palladium monosilicide (space group Pnma) (0.2 at.% excess Si) was studied in r²SCAN + dilute-defect thermodynamics (remark: this method missed its lab check on diffusion in compounds), where its Q<sub>eff</sub> for Pd vacancy-mediated diffusion, ∥ b, 300 °C (E<sub>f</sub> + E<sub>m</sub>) equals 1.66 eV, its Q<sub>eff</sub> for Si vacancy-mediated diffusion, ∥ b, 300 °C (E<sub>f</sub> + E<sub>m</sub>) equals 2.46 eV, its effective activation energy for diffusion along b via the Pd antisite-vacancy pair at 300 °C (formation + migration) equals 5.49 eV, its apparent activation energy for b-axis diffusion at 300 °C, Pd interstitial mechanism, formation plus migration equals 4.17 eV and its apparent activation energy for b-axis diffusion at 300 °C, Si interstitial mechanism, formation plus migration equals 2.58 eV.